Calculated properties

| Formula | Case | Theory | Remark | Result |
|---|---|---|---|---|
| S replacing Si at the coincidence-lattice interface between Ti(0001) and Si-terminated CoSi<sub>2</sub>(111) | 0.86 nm² of interface per solute atom, supercell with 7:12 surface cells, rotation angle 10.9°, in-plane strains in Ti of -2.2% and -2.2% | RPBE | not checked against measurements; an idealized interface, with no sites tried inside the Ti; the partner has distorted; the interface was relaxed in a higher electronic state | impurity segregation energy at the most favourable site with respect to a substitutional lattice site in bulk CoSi<sub>2</sub> (negative = exothermic) -1.66 eV |
| zinc substituted for cobalt at the Σ11 (113)[1-10] symmetrical tilt grain boundary in fluorite-structured CoSi<sub>2</sub> | substitutional at a Co site 3.6 Å from the GB plane, one solute per 0.94 nm² | DFT-r2SCAN | not checked against measurements | segregation energy E<sub>seg</sub> (zero: solute substituting in bulk CoSi<sub>2</sub>, negative: bound) -0.05 eV |
| Al substituting for Co at the coincidence interface of Si-terminated CoSi2(111) with Ta-terminated WC-type TaN(0001) | substituting on the most compressed Co site, one solute atom per 0.86 nm², matched at 7:12 surface cells, rotated by 10.9°, TaN strained by -2.2% and -2.2% | DFT-r2SCAN | not checked against measurements; an idealized interface, with no sites tried inside the TaN; the solute relaxes over 1 Å off that site | segregation energy E<sub>seg</sub> (zero: solute substituting in bulk CoSi<sub>2</sub>, negative: bound) 0.28 eV |
| Cu replacing Si at the coincidence-lattice interface between Si-terminated CoSi<sub>2</sub>(111) and β-Si<sub>3</sub>N<sub>4</sub>(0001) | solute on the most open Si site, one per 0.49 nm², 4:1 cell match, 0° rotation, Si<sub>3</sub>N<sub>4</sub> strain -1.2% and -1.2% | DFT-r2SCAN | not checked against measurements; an idealized interface, with no sites tried inside the Si3N4 | segregation energy E<sub>seg</sub> (zero: solute substituting in bulk CoSi<sub>2</sub>, negative: bound) -0.17 eV |